Compound, Symmetry, Case, Functional, Remark, Result, experiment
tungsten oxide WO3, "P-42_1m, no. 113", -, r2SCAN, doubtful, mean electron effective mass 0.37 m_e, "WO3 (P21/c): electron mass = 0.9 m_e (298 K, approximate value)"
InCu2SeS2, "Cc, no. 9", -, HSE06, -, calculated band gap 0.00 eV, -
hafnium thallium gallium nitride Hf4TlGaN2, "P-6m2, no. 187", -, MS1, doubtful: it includes the strain energy of another functional's geometry, formation energy -1.06 eV/atom, -
silver calcium tin oxide Ag2CaSnO4, "P2/m, no. 10", -, r2SCAN, -, mean distance from the Ag site to its 6 nearest neighbours 2.643 Å, -
intermetallic PtPd3Ni4, "I4/mmm, no. 139", +3% biaxial strain in the (001) plane, PBEsol+DMFT, -, largest lasting moment of a d shell in the paramagnet 0.529 μB; largest instantaneous moment of a d shell 1.064 μB; mass enhancement of the quasiparticles 2.162, -
MgCdHgS3, C2221, -, PET-MAD-S 1.6+D3(BJ) (machine-learned potential), -, shear modulus (Hill average) 15.03 GPa; Young's modulus (Hill average) 41.58 GPa; Poisson's ratio (Hill average) 0.383; longitudinal speed of sound in a polycrystal 4.006 km/s; transverse speed of sound in a polycrystal 1.744 km/s; elastic Debye temperature 202.6 K, -
intermetallic In2LaPt, "Cmcm, no. 63", -, PBEsol, without LO-TO splitting, highest zone-center phonon frequency 163 cm-1, -
intermetallic V2MnIr9, "P4/mmm, no. 123", -, HSE06, not the ground state, formation energy -0.49 eV/atom, -
In6TeSe2S3, "P3m1, no. 156", -, HSE06+D3, -, volume 29.5 Å³/atom, -
Ti2STe3, "Pm, no. 6", -, r2SCAN+rVV10, -, volume 25.9 Å³/atom, -
intermetallic CoCu, "R-3m, no. 166", at 10 GPa, r2SCAN, -, volume 10.7 Å³/atom, -
C10H6As4O4, "Fmmm, no. 69", "+2.4% biaxial strain in the (001) plane, other dimensions held", HSE06+D3(BJ), -, calculated band gap 0.00 eV, -
ruthenium silicide RuSi2, "P4/mmm, no. 123", -, MACE-MPA-0 (machine-learned potential), -, formation energy -0.42 eV/atom, RuSi2 (phase not stated): formation enthalpy = -16 kcal/mol (298 K)
intermetallic CuAgSn6, "R-3, no. 148", -, PBEsol, -, density of states within about 0.2 eV of the Fermi level 0.448 states/eV per atom; shear modulus (Hill average) 14.81 GPa; Young's modulus (Hill average) 41.18 GPa; elastic constant C11 90.26 GPa; elastic constant C12 59.83 GPa; elastic constant C13 52.74 GPa, -
intermetallic NbCo4Al3, "I4/mmm, no. 139", +1% biaxial strain in the (001) plane, PBEsol, -, "density of states within about 0.2 eV of the Fermi level 0.438 states/eV per atom; spin polarisation near the Fermi level 52.13 %; largest spin moment on one atom 0.572 μB; energy relative to the unstrained cell 2.031 meV/atom; mean in-plane stress, positive in tension 2.914 GPa", -
titanium bismuth aluminum oxide TiBi2AlO6, "R3, no. 146", -, PBEsol, -, lowest optical phonon at the zone centre (negative if imaginary) 72.22 cm⁻¹, -
Ba3GeAlSn2, Imm2, -4.5% uniaxial strain along [100], MS-PBEl, -, density of states within about 0.2 eV of the Fermi level 0.513 states/eV per atom, -
intermetallic PtCu, "C2, no. 5", -, PBEsol, -, density of states within about 0.2 eV of the Fermi level 0.691 states/eV per atom, -
intermetallic MnFe3Al2, "Cmmm, no. 65", at 4 GPa, PBEsol, -, density of states within about 0.2 eV of the Fermi level 1.048 states/eV per atom; spin polarisation near the Fermi level 41.08 %; largest spin moment on one atom 1.598 μB, -
lutetium scandium aluminum oxide Lu2ScAlO6, "C2/m, no. 12", -1.5% uniaxial strain along [010], HSE06, -, calculated smallest direct gap 5.519 eV; hole mass (harmonic mean over directions) 1.117 m_e, -
intermetallic ZrIrNiSn, "R3m, no. 160", "+2.4% uniaxial strain along [11-20], other dimensions held", TASK, -, density of states within about 0.2 eV of the Fermi level 0.656 states/eV per atom; mean Fermi velocity 3.576 10⁵ m/s, -
ZnBiPTe, "R-3m, no. 166", -, HSE06+D3, -, calculated band gap 0.99 eV, -
intermetallic LaYRh2In4, "C2/m, no. 12", -, HSE06, -, calculated band gap 0.00 eV, -
intermetallic Y4Ag2ZnGa, "R-3m, no. 166", -, r2SCAN+rVV10, -, volume 23.1 Å³/atom, -